Computed values

1. HfZrO4 in P21, Rh on Zr's site, an ordered alloy, with the pure elements as reservoirs: r2SCAN with HSE06 band edges (remark: not checked against measurements) midgap formation energy 9.24 eV, ground-state defect charge for E_F − E_V = E_g/2 -1 e
2. zinc-blende InSb in F-43m, interstitial Ag, with the pure elements as reservoirs: HSE06 (remark: an unsure finite-size correction; a lower state may be missing; not checked against measurements) midgap formation energy 0.68 eV, ground-state defect charge for E_F − E_V = E_g/2 1 e, formation energy at the VBM for charge state +1 0.50 eV
3. ZnTe in F-43m, interstitial Pt, with the pure elements as reservoirs: r2SCAN+rVV10 with HSE06 band edges (remark: a lower state may be missing; not checked against measurements) midgap formation energy 1.49 eV, ground-state defect charge for E_F − E_V = E_g/2 0.00 e
4. rhombohedral Bi2Te3 in R-3m, point defect W_Bi, μ_i = μ_i(pure element) for every species: HSE06 (remark: a hybrid suits this metal reservoir poorly; not checked against measurements) midgap formation energy 1.76 eV, ground-state defect charge for E_F − E_V = E_g/2 0.00 e, formation energy at the VBM for charge state +3 1.53 eV, formation energy at the VBM for charge state +1 1.58 eV, formation energy at the VBM for charge state 0 1.76 eV
5. monoclinic As2Se3, point defect Pt_As, occupying the 4e lattice site, which has 3 selenium nearest neighbours at 2.42 Å on average, with atoms exchanged with the pure elemental phases: r2SCAN+rVV10 with HSE06 band edges (remark: not checked against measurements) midgap formation energy 1.01 eV, ground-state defect charge for E_F − E_V = E_g/2 0.00 e
6. O4SiZr in I4_1/amd, point defect Hf_Si, μ_i = μ_i(pure element) for every species: r2SCAN with HSE06 band edges (remark: not converged with the cell's size; not checked against measurements) midgap formation energy 0.78 eV, ground-state defect charge for E_F − E_V = E_g/2 0.00 e
7. Al7BN8 in Cm, point defect Mn_Al, at the 4b lattice site of an ordered alloy, with 4 nitrogen neighbours averaging 1.90 Å from the site, atoms exchanged with the pure elemental phases: r2SCAN with HSE06 band edges (remark: not checked against measurements) midgap formation energy 2.94 eV, ground-state defect charge for E_F − E_V = E_g/2 0.00 e
8. O3PbZr in Pbam, point defect Sr_Zr, μ_i = μ_i(pure element) for every species: rev-vdW-DF2 with HSE06 band edges (remark: not checked against measurements) midgap formation energy 3.66 eV, ground-state defect charge for E_F − E_V = E_g/2 -2 e